First-principles data

- orthorhombic silicon(IV) sulfide, +3.6% shear, axes [100] and [010]: DSH (remark: doubtful: differences from other cells or methods may come from unequal k-meshes, smearings or other settings) computed smallest valence-to-conduction band gap at the same k-point 5.169 eV
- ZrNiAgAl (P$\bar{3}$m1): DFT-HSE06 computed E$_g$ 0.00 eV
- Y$_2$ScInN$_4$ (I4/mmm): DFT-PBEsol Θ$_D$ (elastic) 610.9 K
- TaMo$_5$ (Cmmm), (001) biaxial strain, ε$_∥$ = +2%, ε$_⊥$ = 0: rMS-RPBEl density of states within about 0.2 eV of the Fermi energy 0.511 states/eV per atom
- La3Y3InGa2Ge3 (C2), -3% biaxial strain in the (001) plane: DFT-r2SCAN (remark: without LO-TO splitting) highest phonon wavenumber at q = 0 (without LO–TO splitting) 206 cm⁻¹
- Ba2ZrTiN4 (P4mm), +2.4% biaxial strain in the (001) plane, other dimensions held: DD-RSH-CAM computed E$_g$ 2.43 eV
- monoclinic ordered GeS0.2Se0.2Te0.6 (#8): DFT-r2SCAN enthalpy of formation -0.08 eV atom⁻¹
- cobalt mononitride (F$\bar{4}$3m), -1.5% uniaxial deformation along [110]: PET-OMAD-S (machine-learned potential) lowest zone-center optical phonon frequency (negative if imaginary) 619.2 cm⁻¹